rhombohedral GaYCO (R-3m) was studied in HSE06, where its theoretical E_g equals 1.57 eV.